With SOGGA, we obtain for BaAuAl₂Ge (barium gold aluminum germanide) (space group I4mm) a N(E) within ~0.2 eV of E_F of 0.293 states/eV per atom. With PBEsol, we obtain for the intermetallic Mg₂Rh (110) surface (space group I4/mmm) (t_film = 11.2 Å) (remark: doubtful) a N(E) within ~0.2 eV of E_F of 0.462 states/eV per atom. Calculations on the (010) surface of Pd3Ag2Sn (space group Cmmm) (6.1 Å film) with r2SCAN+SOC yield a N(E) within ~0.2 eV of E_F of 0.286 states/eV per atom. With LDA, we obtain for a (100) film of Nb8V2Mo (about 8 Å thick (on the ordered crystal's own axes)) a N(E) within ~0.2 eV of E_F of 1.350 states/eV per atom. With HISS, we obtain for the intermetallic Co₂Al₃ (001) surface (space group I4/mmm) (t_film = 14.1 Å) a N(E) within ~0.2 eV of E_F of 0.201 states/eV per atom, a spin polarisation in the vicinity of the Fermi level of 18.35 % and a largest local spin magnetic moment μ_spin of 1.223 μ_B. Calculations on the (010) surface plane of CaAg₂ZnF₈ (calcium silver zinc fluoride) (space group C2/m) (t_film = 3.4 Å) with r2SCAN yield a N(E) within ~0.2 eV of E_F of 0.667 states/eV per atom. With PBEsol, we obtain for the (11-20) surface of CoAg2Cu (space group R3m) (6.8 Å film) a N(E) within ~0.2 eV of E_F of 0.706 states/eV per atom, a spin polarisation in the vicinity of the Fermi level of -54.31 % and a largest local spin magnetic moment μ_spin of 1.819 μ_B. Calculations on the (0001) surface of Fe2Co3 (space group R-3m) (8.1 Å film) with HSE06 yield a N(E) within ~0.2 eV of E_F of 0.173 states/eV per atom, a spin polarisation in the vicinity of the Fermi level of 11.50 % and a largest local spin magnetic moment μ_spin of 3.247 μ_B. With r2SCAN, we obtain for the ordered Mg₁.₅Zn₀.₅Au (110) surface (space group P4/mmm) (t_film = 11.7 Å) a N(E) within ~0.2 eV of E_F of 0.309 states/eV per atom. Calculations on intermetallic BaIrPdIn₂ (space group P4/nmm) with r2SCAN yield a N(E) within ~0.2 eV of E_F of 0.525 states/eV per atom. Calculations on intermetallic YHf₂Rh₃ (space group P4/mmm) with HSE06 yield a N(E) within ~0.2 eV of E_F of 0.542 states/eV per atom. Calculations on BaZnAl2 (space group R-3m) with HSE06 yield a N(E) within ~0.2 eV of E_F of 0.466 states/eV per atom and a Fermi velocity averaged over the Fermi surface of 5.476 10⁵ m/s. With optPBE-vdW, we obtain for a (11-20) thin film of In₂CoNiSb₂ (indium cobalt nickel antimonide) (film thickness ~9 Å, {110}-oriented with respect to the parent cubic axes, Ag in place of the outermost Co) a N(E) within ~0.2 eV of E_F of 0.358 states/eV per atom. Calculations on the intermetallic TaWMo₂ (010) surface (space group Immm) (t_film = 9.0 Å) with r2SCAN+SOC yield a N(E) within ~0.2 eV of E_F of 0.687 states/eV per atom. Calculations on the (110) surface of Ta3Ru2Al (space group P4/mmm) (8.4 Å film) with LDA yield a N(E) within ~0.2 eV of E_F of 0.615 states/eV per atom. With HSE06, we obtain for the intermetallic Ni₄ZnAl₃ (110) surface (space group P4/mmm) (t_film = 6.1 Å) a N(E) within ~0.2 eV of E_F of 0.307 states/eV per atom.